Q: What does r2SCAN ΔSCF on r2SCAN+rVV10 geometries give for a surface Ta atom (bonded to 5 N, and to Cl of the adsorbate; 0.7 Å below the adsorbate-free surface's top heavy atom; one of 2 alike) beside intact adsorbed WCl5 on clean cubic TaN(100) in a distorted geometry (0.65 nm⁻² coverage) (remark: its lab check passed, but had no case like this; the thin slab distorts; the surface is metastable, as it has a lower form; the slab is probably too thin, so it may be 0.4 eV off)?
A: The core-level Ta 4f7/2 binding-energy shift (relative to the substrate's own line) is 0.02 eV, the initial-state part of the Ta 4f7/2 shift (relative to the substrate's own line) is -0.09 eV and the final-state (screening) part of the Ta 4f7/2 shift (relative to the substrate's own line) is 0.11 eV.

Task: estimate the r2SCAN ΔSCF on r2SCAN+rVV10 geometries result for a Ta atom (bonded to 5 Cl, and to F of the surface) of intact adsorbed TaCl5 on Si(100)-(2×1) with two F atoms per dimer, one at each end (0.85 nm⁻² coverage) (remark: not checked against measurements; less sure, as electrons probably drifted into a level that the hole pulls down; less sure for a transition metal in a compound).
Answer: core-level Ta 4f7/2 binding-energy shift (relative to Ta bonded to 5 Cl in gaseous TaCl5) -1.13 eV and final-state (screening) part of the Ta 4f7/2 shift (relative to Ta bonded to 5 Cl in gaseous TaCl5) -1.80 eV

Task: estimate the r2SCAN ΔSCF on r2SCAN+rVV10 geometries result for a Ta atom (in C6H19N3OTa; bonded to 3 N and O, and to 2 O of the surface) of the adsorbed product of the step O-Ta(NMe2)4* + H2O → O-Ta(NMe2)3(OH)* + HNMe2 (earlier: Ta(NMe2)5 binds at O-H and loses NMe2 as HNMe2) on (0001)-oriented hexagonal La₂O₃ with a hydroxylated surface carrying 10.0 OH sites per nm² (0.83 nm⁻² coverage) (remark: not checked against measurements; one of several forms of this termination; the surface is metastable, as it has a lower form; the product may have lower forms; a little less sure, as it converged slowly; less sure for a transition metal in a compound).
Answer: core-level Ta 4f7/2 binding-energy shift (relative to Ta bonded to 5 N in gaseous Ta(NMe2)5) -0.87 eV and final-state (screening) part of the Ta 4f7/2 shift (relative to Ta bonded to 5 N in gaseous Ta(NMe2)5) -0.69 eV